Simulation summary

| compound | symmetry | case | method | lowest optical phonon at the zone centre (negative if imaginary) [cm⁻¹] |
|---|---|---|---|---|
| rhombohedral ordered CdS₀.₂₅Se₀.₇₅ | R3m | (0001)-plane biaxial strain: +2%, cell clamped out of plane | Stillinger-Weber (force field) | 51.01 |
| rhombohedral BaGa₂As₂ | R-3m | - | PET-OMat-S (machine-learned potential) | 63.61 |